DFT results

Compound	Space group	System	Functional	Substitution energy E_sub [eV]
monoclinic InSc2Y3N6	Cm	substitutional O impurity at the N site (ON) (next to 2 In, 3 Sc and 1 Y), 1-in-12 replacement	SevenNet-0+D3(BJ) (machine-learned potential)	-2.59
tetragonal Ni2ZrSi2	I4/mmm	substitutional Ge impurity at the Ni site (GeNi), 1-in-10 replacement	DFT-PBEsol	1.98